First-principles data

monoclinic hafnium oxide (#14), complex of a Lu substitutional on Hf and a Lu substitutional on Hf, overall spin moment 1 μB when the defect charge is +1, 0 μB when it is 0 by HSE06 + one-dimensional multiphonon theory (remark: the host also self-traps holes; from an extrapolated curve; such values missed their lab check badly, and real capture can be far faster) -> direct multiphonon-emission cross section for valence-band hole capture at 150 K, q = 0 2.7e-15 cm²
alpha-quartz SiO2 (P3221), Hf on Si's site next to interstitial F, net spin 0 μB at charge +1 and 1 μB at charge 0, in a metastable form at charge 0 by HISS (remark: it has rearranged away from the named sites; the same atoms are lower as another defect; a lower electronic state was found; such values missed their lab check) -> ΔE_rel at q = +1, initial geometry q = 0 3.10 eV, ΔE_rel at q = 0, initial geometry q = +1 7.17 eV